First-principles data

When tetragonal Pt3 V2 (I4/mmm) is calculated with MEAM (force field), the volume is 14.3 A^3/atom. When orthorhombic Ba1 Ni1 O5 Yb2(100) (Immm) (d_slab = 7.4 Å) is calculated with DFT (PBEsol) (remark: doubtful: the cells may be in different spin or electronic states, so their differences needn't come from the stated change; 4f levels left out), the EA is 2.85 eV.